In3AlO6 (R-3), neutral O vacancy, O-rich by r²SCAN -> ΔE_f 4.60 eV
CoHf6N4 (Cmcm), neutral nitrogen vacancy, under nitrogen-rich conditions by r²SCAN -> ΔE_f 3.83 eV
tetragonal Ba2MgO7Si2, neutral oxygen vacancy, under oxygen-rich conditions by r²SCAN -> ΔE_f 5.98 eV
ordered GeTe0.75Se0.25 (P2/c), neutral selenium vacancy, under selenium-rich conditions by r²SCAN+rVV10 -> ΔE_f 2.15 eV
CoCrMnSi (F-43m), neutral cobalt vacancy, under cobalt-rich conditions by r²SCAN -> ΔE_f 0.56 eV
BCu2GaS4 (I-4), neutral sulfur vacancy, under sulfur-rich conditions by r²SCAN -> ΔE_f 2.82 eV
Tl2CuNbS4 (Fddd), neutral S vacancy, S-rich by r²SCAN -> ΔE_f 3.41 eV
CoO3Ti (R-3), neutral oxygen vacancy, under oxygen-rich conditions by r²SCAN -> ΔE_f 5.34 eV